Ga7AlS8 (space group P3m1) (-1% uniaxial strain along [11-20]) was studied in PET-MAD-S 1.6+D3(BJ) (machine-learned potential), where its volume equals 21 Å³ per atom.
tetragonal MgSc$_{3}$Pd$_{2}$ (space group P4/mmm) was studied in DFT-r2SCAN, where its lowest Γ-point phonon frequency excluding acoustic modes (imaginary reported as negative) equals 79.74 cm-1.
orthorhombic MgCdZn$_{4}$S$_{6}$ (space group Pmm2) was studied in DFT-r2SCAN, where its lowest Γ-point phonon frequency excluding acoustic modes (imaginary reported as negative) equals 45.29 cm-1, its direction-averaged lattice contribution to the thermal conductivity at 300 K equals 11.05 W/mK and its average lattice thermal conductivity of the isotopically pure crystal at 300 K equals 11.55 W/mK.
Within r2SCAN+SOC, In3BN2P2 (space group P-4m2) (+1.5% biaxial strain in the (001) plane) is found to have a volume of 17 Å³ per atom.
Within vdW-DF-C09, In3Ga4P7 (space group R3m) is found to have a theoretical smallest direct gap of 0.768 eV.
YZrPSe (space group R3m) was studied in LAK, where its DOS within ~0.2 eV of E$_{F}$ equals 0.269 states/eV per atom and its average Fermi velocity equals 3.028 10⁵ m/s.
Within Hartree-Fock+SOC, tetragonal AsBi3KRb3Sr4 (space group #107) is found to have a volume of 51 Å³ per atom.
Within DFT-r2SCAN, tetragonal Ru$_{3}$CuSi$_{2}$ (space group P4/mmm) is found to have a ρ$_{0λ}$ along c of 16.15 10⁻¹⁶ Ω m².
Within r2SCAN+SOC, rhombohedral ordered CdS$_{0.25}$Se$_{0.5}$Te$_{0.25}$ (space group R3m) (remark: doubtful: it includes the strain energy of another functional's geometry) is found to have an E$_{form}$ of -0.6 eV atom⁻¹.
Lu3TaN4 (space group Cmmm) was studied in DFT-HSE06 (remark: doubtful: it includes the strain energy of another functional's geometry), where its E$_{form}$ equals -1.7 eV atom⁻¹.
hexagonal Co$_{2}$Si (space group P-62m) (on the lattice of Pd2Si) was studied in BEEF-vdW, where its net magnetization equals 0.7 Bohr magnetons per atom.
orthorhombic ordered Ga$_{0.8}$Al$_{0.2}$N (space group Imm2) was studied in PET-OMat-S (machine-learned potential), where its direction-averaged lattice contribution to the thermal conductivity at 300 K equals 88.10 W/mK and its average lattice thermal conductivity of the isotopically pure crystal at 300 K equals 95.26 W/mK.
Within rVV10, triclinic SiAsS (space group P-1) is found to have a lowest Γ-point phonon frequency excluding acoustic modes (imaginary reported as negative) of 104.3 cm-1.
tetragonal Mg$_{3}$Pt$_{2}$In (space group P4/mmm) was studied in DFT (LDA), where its bulk modulus K equals 86 GPa.
tetragonal Al$_{2}$B$_{3}$N$_{5}$ (space group I-4m2) (at 10 GPa) was studied in DFT-PBEsol, where its volume equals 7 Å³ per atom.
Within DFT-PBEsol, Co2MnNiB2 (space group Fmm2) is found to have an E$_{form}$ of -0.3 eV atom⁻¹.
hexagonal ordered Hf$_{0.5}$Ti$_{0.5}$Zn$_{2}$Al (space group P-6m2) was studied in DFT-r2SCAN, where its calculated density equals 7.022 g/cm³, its ⟨d$_{NN}$⟩ equals 2.590 angstrom, its a equals 4.196 angstrom, its cell length c equals 8.405 angstrom and its average Zn-site bond length (11 nearest neighbors) equals 2.730 angstrom.
CaTiCu2Ge (space group I-4m2) (on the lattice of CaTiIr2Ge) was studied in revTPSS, where its DOS within ~0.2 eV of E$_{F}$ equals 0.554 states/eV per atom.
Within Stillinger-Weber (force field), rhombohedral CdZn$_{6}$S$_{7}$ (space group R3m) is found to have a bulk modulus K of 77 GPa.
Within DFT-PBEsol, HgCd3S3Te (space group R3m) is found to have a volume of 27 Å³ per atom.
trigonal HgSnSeTe (space group P3m1) (on the lattice of HgZnSeTe) was studied in DFT-HSE06, where its theoretical energy gap equals 0.0 eV.
Within DFT-r2SCAN, monoclinic CaBi$_{2}$S$_{4}$ (space group C2/m) is found to have a static ε$_{r}$ of 24.
Within DFT-r2SCAN, MgRu2Al3 (space group P4/mmm) (remark: without LO-TO splitting) is found to have an ω$_{max}$(Γ) of 424 cm-1.
Within DFT-r2SCAN, hexagonal AlZrSiN (space group P6$_{3}$mc) (on the lattice of AlTiSiN) is found to have a ⟨d$_{NN}$⟩ of 2.175 angstrom and an average Zr-site bond length (3 nearest neighbors) of 2.386 angstrom.
trigonal TaWSi$_{2}$C$_{4}$ (space group P3m1) was studied in HISS, where its volume equals 12 Å³ per atom.
Within GFN1-xTB (tight binding), rhombohedral Al$_{7}$P$_{3}$As$_{2}$Sb$_{2}$ (space group R3m) is found to have a volume of 22 Å³ per atom.
hexagonal ordered Cd$_{0.5}$Hg$_{0.5}$O (space group P6$_{3}$/mmc) was studied in r2SCAN+D3(BJ)-ATM (remark: without LO-TO splitting), where its ω$_{max}$(Γ) equals 729 cm-1.
Within GAM, tetragonal Cs$_{2}$KMoBrF$_{5}$ (space group I4mm) is found to have a net magnetization of 0.3 Bohr magnetons per atom.
Within r2SCAN+rVV10, monoclinic Ta$_{5}$Ni (space group C2/m) is found to have a DOS within ~0.2 eV of E$_{F}$ of 0.828 states/eV per atom.
monoclinic CoTe$_{5}$ (space group P2/m) was studied in DFT-PBEsol (remark: without LO-TO splitting), where its ω$_{max}$(Γ) equals 236 cm-1.
orthorhombic Cd$_{2}$BeSeTe$_{2}$ (space group Imm2) was studied in PET-OMAD-S (machine-learned potential), where its polycrystalline shear modulus in the Voigt-Reuss-Hill approximation equals 18.74 GPa, its VRH Young's modulus equals 49.92 GPa, its Poisson's ratio (Voigt–Reuss–Hill average) equals 0.332, its polycrystalline longitudinal elastic wave velocity v$_{l}$ equals 3.626 km s⁻¹, its polycrystalline transverse sound velocity equals 1.819 km s⁻¹ and its θ$_{D}$ from elastic constants equals 200.6 K.
rhombohedral SrPbF$_{6}$ (space group R-3) (on the lattice of BaPbF6) was studied in DFT-HSE06, where its theoretical energy gap equals 5.1 eV.